We ran DFT-HSE06 on NbO₈Sc₂Ta [P2] and found that its computed electronic band gap is 5.21 eV.